When LiB (P63/mmc, No. 194) is calculated with r²SCAN+rVV10, the V/N is 10.8 A^3/atom.
We ran r²SCAN+rVV10 on Pb2P2S6 (P21/c, No. 14) and found that its V/N is 23.2 A^3/atom.
When Sr3PbSe (Pm-3m, No. 221) is calculated with r²SCAN+rVV10, the crystal density is 4.69 g/cm3, the energy of cohesion is 3.45 eV per atom and the D(E_F) is 0.006 per eV per atom.
When KSCN (Pbcm, No. 57) is calculated with HSE06, the calculated band gap is 5.25 eV.
When SrInSn2 (I4/mcm, No. 140) is calculated with r²SCAN+rVV10, the fraction of incident solar radiation absorbed by a flat surface is 32 %, the LSPR quality factor −ε′/ε″ (λ = 532 nm) is 0.61, the reflectivity at 532 nm is 68 %, the light transmittance τ_v of a layer of thickness 10 nm under daylight illumination is 17 %, the variation of reflectance R with polarisation at 532 nm is 5 points and the ratio of the second-largest to the largest principal plasma energy is 1.
We ran strained cells' stresses (r²SCAN) on Be4WO7 (F-43m, No. 216) and found that its P-wave modulus M as provided to AMSET is 372 GPa.
We ran r²SCAN+rVV10 on LuSCl (Pmmn, No. 59) and found that its K_0 is 32 GPa.
We ran PBE on BaCeNi2Si2 (P-3m1, No. 164) and found that its V/N is 21.4 A^3/atom.
When CsRaF3 (R3c, No. 161) is calculated with r2SCAN, the V/N is 26.5 A^3/atom.
When Nb2Be2Ge (P4/mbm, No. 127) is calculated with r2SCAN, the net spin moment is 0.00 Bohr magnetons per atom.
We ran r2SCAN on cotunnite-type BaCl2 and found that its crystal density is 3.89 g/cm3, its energy relative to competing phases is -2876 meV/atom and its energy of cohesion is 4.49 eV per atom. Experiment gives it a density of 3.9 g/cm³ (given as relative density) and a cohesive energy of 305.5 kcal/mol.
We ran r2SCAN on TlNbO3 (P4mm, No. 99) and found that its formation enthalpy is -2.30 eV per atom.
We ran r²SCAN+rVV10, from the optical spectrum on Li2PtN (P6/mmm) and found that its plasma frequency of the conduction electrons is 6.03 eV.
When Ti2B2N (R-3m, No. 166) is calculated with r²SCAN+rVV10, the crystal density is 4.90 g/cm3, the energy of cohesion is 6.86 eV per atom and the D(E_F) is 0.334 per eV per atom.
When Sr5Ga5Si3H2 (R3m) is calculated with PBEsol, the formation enthalpy is -0.51 eV per atom.
When Lu2CBr2 (P-3m1, No. 164) is calculated with derived from a calculation of effective masses (r²SCAN on HSE06+D3's structure, without spin-orbit coupling), the limited electron density-of-states effective mass (r2SCAN) is 1.44 m_0.
We ran r2SCAN on Sr3MgGe2O8 (C2/c, No. 15) and found that its electron density-of-states effective mass is 0.41 m_0, its smallest principal value of the conduction-band effective mass tensor is 0.41 m_0, its m*_e along the heaviest axis is 0.43 m_0, its energy separation to the next conduction band at the CBM is 1.10 eV, its density of states effective mass of holes m_dh is 8.97 m_0 and its m_h* along the lightest direction is 2.83 m_0.
We ran r2SCAN on TiTaCN (R3m) and found that its net spin moment is 0.00 Bohr magnetons per atom.
When SrS2 (I4/mcm, No. 140) is calculated with HSE06+D3, the calculated smallest direct gap is 2.95 eV, the crystal density is 3.69 g/cm3 and the energy relative to competing phases is -26 meV/atom.
When Y2PoS (R-3m, No. 166) is calculated with PBEsol, the crystal density is 6.94 g/cm3 and the D(E_F) is 0.26 per eV per atom.
When LiMg2AlS4 (Cmmm, No. 65) is calculated with LDA, the TDDFT absorption depth at 30.4 nm is 518.9 nm, the TDDFT absorption depth at 58.4 nm is 21.0 nm, the reflectivity at 30.4 nm (TDDFT) is 0.18 %, the reflectivity at 58.4 nm (TDDFT) is 9.3 % and the optical penetration depth at 30.4 nm divided by that at 58.4 nm is 24.7.
We ran r²SCAN+rVV10 on HfZrBCl2 (P3m1, No. 156) and found that its crystal density is 6.17 g/cm3, its energy relative to competing phases is 1 meV/atom, its energy of cohesion is 5.96 eV per atom and its D(E_F) is 0.21 per eV per atom.
We ran G0W0 with spin-orbit coupling on MgAl2Te4 (Fd-3m) and found that its calculated band gap is 1.47 eV.
We ran r2SCAN on Ta2CAs (P63/mmc, No. 194) and found that its formation enthalpy is -0.67 eV per atom.